DFT results

| Crystal | Symmetry | Case | Functional | Remark | Result |
|---|---|---|---|---|---|
| Co$_2$Sr$_3$O$_4$Cl$_2$ | I4/mmm, no. 139 | (101)-oriented surface, 11.4 Å film | LDA | doubtful | electronic density of states near the Fermi level (within about 0.2 eV) 0.643 states/eV per atom |
| CsScHgF6 | P312 | neutral O interstitial, 27-atom cell, from the pure elements | HSE06 | - | E$_{form}$ 2.37 eV |